{"formula": "orthorhombic intermetallic Ta4ScV7", "sg": "C222_1", "case": "middle pair", "xc": "r²SCAN", "d_min(Sc–Sc) [angstrom]": 4.057}